Measurements on Pb0.75Bi0.25 (alloy, amorphous) find an electron–phonon coupling constant of 2.7 (film, tunnelling, superconducting tunneling). linear response in PBEsol gives orthorhombic BiPb3 (No. 63) an electron-phonon interaction constant λ of 1.35.